We ran DFT-r2SCAN on SrAu2Ga2 [Cmme] and found that its DOS within ~0.4 eV of EF is 0.413 states/eV per atom.
We ran MS1 on Mg2La3In(1 1 0) surface [P4/mmm, #123] (8.3 Å thick film) and found that its work function is 3.22 eV.
We ran r2SCAN+rVV10 on AlGeTe3 [Cmc21, #36] and found that its average volume per atom is 30.2 Å^3/atom.
When a neutral Pt-on-B antisite in SrCaPt8B2 [P-31m] (36-atom cell) is calculated with DFT-PBEsol, the DOS within ~0.4 eV of EF is 0.524 states/eV per atom.
We ran HSE12s on a neutral Sr interstitial in Sr2Al7Si [P-4m2] (40-atom cell) and found that its DOS within ~0.4 eV of EF is 0.284 states/eV per atom.
When a sheet of Nb2W2O11 [R-3m] (1 layer) is calculated with r2SCAN+D3(BJ), the IP is 9.31 eV.
We ran DFT-r2SCAN on the (10-10) surface of MgNi4Ga3 [R-3m] (5.9 Å film) and found that its DOS within ~0.2 eV of EF is 0.573 states/eV per atom.
When Ti4Ir2Co [R-3m, #166] is calculated with MACE-MPA-0 (machine-learned potential), the average volume per atom is 16.0 Å^3/atom.